First-principles data

crystal  space group  method  remark  result
SnAg2Te3  Fdd2  r²SCAN+rVV10  -  V/N 33 A^3/atom
C10H14CoN4O8  P-1  r²SCAN+rVV10  -  Curie–Weiss temperature -0.98 K
Y2CS  R3m  DFT (r2SCAN)  -  energy above the ground-state hull 90 meV atom⁻¹; energy of cohesion 6.15 eV per atom; ρ 4.81 g cm⁻³
SnFeAg2Se4  Pmn2_1  r²SCAN+rVV10  -  band gap pressure coefficient 32.1 meV/GPa; computed band-gap deformation potential dE_g/d ln V -1.71 eV; computed a_V (lowest direct gap) -1.97 eV; logarithmic derivative of the magnetic moment with respect to volume 0.14; bulk modulus 53.2 GPa
YbMn2Sb2  P-3m1  r²SCAN+rVV10  -  real relative permittivity (n² − k²) at 633 nm 15; imaginary part of the relative permittivity at 633 nm 8.9
C15H11AgCl3N5O3  P-1  r²SCAN+rVV10 shifted to the HSE06 gap  -  refractive index n at 30° from [100] (λ = 589 nm) 1.66; RI at 589 nm (48° from the c axis) 2.00; n (λ = 589 nm, E at 43° to b) 2.04
Tb2O5C  Cmcm  DFT (r2SCAN)  4f levels left out  energy above the ground-state hull 0.0 meV atom⁻¹; ρ 6.95 g cm⁻³
Hf2Ba3O5S2  I4/mmm  DFT (r2SCAN)  -  CBM effective mass 0.76 m₀